InGaPSb (#25) | vdW-DF2 | volume per atom: 30.6 Å3/atom
Mg3CdZn2S6 (P3m1) | DFT (r2SCAN) | volume per atom: 22.1 Å3/atom
FeNiAs (P-62m) | DFT (r2SCAN) (remark: not the ground state) | volume per atom: 12.9 Å3/atom
K2GeBr4 (#12) | BEEF-vdW | volume per atom: 34.2 Å3/atom